Zn_Ti in TiSi2(111) (C54 phase, Si-terminated, site depth 1.8 Å), axes a < b < c, Zn relaxes off the site | rev-vdW-DF2 (remark: this method missed its lab check on pure metals; the clean surface is partly reconstructed) | substitution energy (Zn taken from solid Zn, Ti returned to solid Ti): 2.46 eV | segregation energy (from the like site 4.7 Å deep, negative if this site is favored): -0.96 eV
Al in place of one N atom 0.8 Å below the N-terminated ε-TaN(10-11) surface, Al relaxes off the site | rev-vdW-DF2 (remark: this method missed its lab check on pure metals) | substitution energy (Al taken from solid Al, N returned to gaseous NH3 minus 3/2 H2): 1.32 eV | segregation energy (from the like site 4.8 Å deep, negative if this site is favored): -6.81 eV
W_Ru defect 4.3 Å beneath the Al-terminated (100) surface of RuAl | r²SCAN+rVV10 on rescaled rev-vdW-DF2 geometries (remark: the same calculation in rev-vdW-DF2 missed its lab check on pure metals) | substitution energy (W taken from solid W, Ru returned to solid Ru): 1.32 eV
one Ni atom filling a single Si vacancy in the uppermost plane of the Co/Si-terminated CoSi (100) facet | BEEF-vdW on rescaled rev-vdW-DF2 geometries (remark: the same calculation in rev-vdW-DF2 missed its lab check on pure metals; the clean slab may be magnetic; magnetic, but relaxed without spin) | substitution energy (Ni taken from ferromagnetic solid Ni, Si returned to solid Si): 1.62 eV
aluminum incorporated at one Si lattice site 4.1 Å beneath the NbSi2(10-12) surface (Si-terminated) | rev-vdW-DF2 (remark: this method missed its lab check on pure metals) | substitution energy (Al taken from solid Al, Si returned to solid Si): 0.35 eV
In in place of one Al atom 2.3 Å below the Al-terminated θ-CuAl2(001) surface | r²SCAN+rVV10 on rescaled rev-vdW-DF2 geometries (remark: the same calculation in rev-vdW-DF2 missed its lab check on pure metals) | substitution energy (In taken from gaseous InH3 minus 3/2 H2, Al returned to solid Al): -1.28 eV | segregation energy (from the like site 4.7 Å deep, negative if this site is favored): 0.07 eV
Mg in place of one Ir atom 0.8 Å below the Si-terminated IrSi(011) surface, axes b < a < c, Mg relaxes off the site | BEEF-vdW on rescaled rev-vdW-DF2 geometries (remark: the same calculation in rev-vdW-DF2 missed its lab check on pure metals) | substitution energy (Mg taken from solid Mg, Ir returned to solid Ir): 0.36 eV | segregation energy (from the like site 3.5 Å deep, negative if this site is favored): -0.40 eV
single Ga-for-Rh substitution 0.2 Å under the mixed Al–Rh termination of RhAl(110) | rev-vdW-DF2 (remark: this method missed its lab check on pure metals) | substitution energy (Ga taken from gaseous GaH3 minus 3/2 H2, Rh returned to solid Rh): -0.54 eV | segregation energy (from the like site 4.3 Å deep, negative if this site is favored): -2.06 eV
substitutional Pt at a top-layer Si site of the Si-terminated NiSi2(111) surface | r²SCAN+rVV10 on rescaled rev-vdW-DF2 geometries (remark: the same calculation in rev-vdW-DF2 missed its lab check on pure metals) | substitution energy (Pt taken from solid Pt, Si returned to solid Si): 0.77 eV | segregation energy (from the like site 4.6 Å deep, negative if this site is favored): 1.32 eV
Hf on W's site in amorphous W2N, mean over sites | PBEsol on r²SCAN geometries (remark: not checked against measurements; a learned potential made the glass) | substitution energy (against bulk Hf and bulk W): -0.70 eV
Cl in place of one Mo atom 0.6 Å below the Si-terminated Mo3Si(110) surface, Cl relaxes off the site | RPBE on rescaled rev-vdW-DF2 geometries (remark: the same calculation in rev-vdW-DF2 missed its lab check on pure metals; metastable, as the impurity lies lower away from the site) | substitution energy (Cl taken from gaseous HCl minus ½ H2, Mo returned to solid Mo): 1.79 eV | segregation energy (from the like site 4.1 Å deep, negative if this site is favored): -3.04 eV
Mo-for-Ta substitution in amorphous TaB2, mean over sites | PBEsol on r²SCAN geometries (remark: not checked against measurements; a learned potential made the glass) | substitution energy (against bulk Mo and bulk Ta): 0.70 eV